HSE predicts that a substitutional vanadium impurity at the hafnium site in HfSiO4 (space group I41/amd) (minimum-energy configuration at every charge state) (remark: the supercell may bias an open shell's anisotropy; not checked against measurements) has a change in formation energy per unit tensile biaxial strain in the (001) plane for charge state -1 with the Fermi level at the valence band maximum of 69 meV/%, a minimum ∂E_form/∂ε over orientations, uniaxial tension along [100] with lateral relaxation, charge state -1, Fermi level at Ev of 12 meV/% and an upper limit over orientations of the formation energy vs. tensile strain slope, uniaxial stress along [100], charge -1, Fermi energy at the valence band edge of 54 meV/%. r²SCAN predicts that a nitrogen–boron defect pair (NO–BSi) in sinoite (Si2N2O) (minimum-energy configuration at every charge state) (remark: the supercell may bias an open shell's anisotropy; not checked against measurements) has a strain derivative of the formation energy in charge state 0 under tensile biaxial strain in the (001) plane of 86 meV/% and a slope of defect formation energy vs. axial tensile strain, uniaxial stress in the [100] direction, q = 0 of 37 meV/%. HSE predicts that In on Hf's site next to N on O's site in monoclinic HfO2 (space group P21/c) (in its lowest form at each charge) (remark: the supercell may bias an open shell's anisotropy; not checked against measurements) has a change in formation energy per unit tensile biaxial strain in the (001) plane for charge state +1 with the Fermi level at the valence band maximum of -87 meV/% and a dE^f/dε under [100] uniaxial tension, charge state +1, EF = EV of -34 meV/%. HSE gives a vacancy–titanium defect pair (VGa–TiGa) in β-Ga2O3 (space group C2/m) (minimum-energy configuration at every charge state) (remark: the supercell may bias an open shell's anisotropy; not checked against measurements) a strain derivative of the formation energy in charge state 0 under tensile biaxial strain in the (001) plane of 164 meV/% and a slope of defect formation energy vs. axial tensile strain, uniaxial stress in the [100] direction, q = 0 of 13 meV/%. DD-r2SCAN gives a titanium–strontium defect pair (TiHf–SrHf) in ordered Hf0.5Zr0.5O2 (space group Pc) (ordered alloy, lowest-energy configuration for each charge state) (remark: the pair may not be bound; the supercell may bias an open shell's anisotropy; not checked against measurements) a change in formation energy per unit tensile biaxial strain in the (001) plane for charge state -4 with the Fermi level at the valence band maximum of -263 meV/% and a dE^f/dε under [100] uniaxial tension, charge state -4, EF = EV of 1 meV/%. DD-r2SCAN predicts that a tin–nitrogen defect pair (SnIn–NO) in c-In2O3 (minimum-energy configuration at every charge state) (remark: the supercell may bias an open shell's anisotropy; not checked against measurements) has a lower bound over defect orientations of the formation energy change per unit tensile biaxial strain in the (001) plane, charge +1, Fermi level at VBM of -24 meV/%, a maximum dE_f/dε over defect orientations for biaxial tensile strain in the (001) plane, q = +1, EF at the VBM of 28 meV/%, a minimum ∂E_form/∂ε over orientations, uniaxial tension along [110] with lateral relaxation, charge state +1, Fermi level at Ev of -14 meV/% and an upper limit over orientations of the formation energy vs. tensile strain slope, uniaxial stress along [110], charge +1, Fermi energy at the valence band edge of 20 meV/%. HSE gives a niobium–fluorine defect pair (NbZr–FO) in monoclinic ZrO2 (space group P21/c) (minimum-energy configuration at every charge state) (remark: the supercell may bias an open shell's anisotropy; not checked against measurements) a change in formation energy per unit tensile biaxial strain in the (001) plane for charge state +1 with the Fermi level at the valence band maximum of 52 meV/% and a dE^f/dε under [100] uniaxial tension, charge state +1, EF = EV of 28 meV/%. DD-r2SCAN gives a zinc–tantalum defect pair (ZnSn–TaSn) in rutile SnO2 (space group P42/mnm) (minimum-energy configuration at every charge state) (remark: the supercell may bias an open shell's anisotropy; not checked against measurements) a change in formation energy per unit tensile biaxial strain in the (001) plane for charge state +1 with the Fermi level at the valence band maximum of -30 meV/%, a minimum ∂E_form/∂ε over orientations, uniaxial tension along [100] with lateral relaxation, charge state +1, Fermi level at Ev of -11 meV/% and an upper limit over orientations of the formation energy vs. tensile strain slope, uniaxial stress along [100], charge +1, Fermi energy at the valence band edge of -1 meV/%. HSE gives a substitutional manganese impurity at the aluminum site (MnAl) in rhombohedral AlLaO3 (minimum-energy configuration at every charge state) (remark: rough, as the host's stress is far from linear; the supercell may bias an open shell's anisotropy; not checked against measurements) a change in formation energy per unit tensile biaxial strain in the (001) plane for charge state +1 with the Fermi level at the valence band maximum of -22 meV/% and a dE^f/dε under [100] uniaxial tension, charge state +1, EF = EV of -5 meV/%. HSE predicts that a hafnium–hafnium defect pair (HfSi–HfSi) in α-quartz SiO2 (space group P3221) (minimum-energy configuration at every charge state) (remark: the supercell may bias an open shell's anisotropy; depends on the cell's size; not checked against measurements) has a change in formation energy per unit tensile biaxial strain in the (001) plane for charge state +1 with the Fermi level at the valence band maximum of -79 meV/%, a minimum ∂E_form/∂ε over orientations, uniaxial tension along [100] with lateral relaxation, charge state +1, Fermi level at Ev of -60 meV/% and an upper limit over orientations of the formation energy vs. tensile strain slope, uniaxial stress along [100], charge +1, Fermi energy at the valence band edge of -1 meV/%.